First-principles data

HSE06 predicts that an Ag_Hf center in monoclinic HfO2 (No. 14) (charge +2, spin 1/2, about C1 symmetry, nucleus: Ag with 6 O at 1.95 to 2.10 Å, part of the defect, 2.84 Å from the atom with the most spin) (remark: transition-metal guests' couplings missed their lab check) has an isotropic component of the silver-107 hyperfine tensor of 3.64 MHz and a (A∥ − A_iso)/2 for ¹⁰⁷Ag of 0.21 MHz.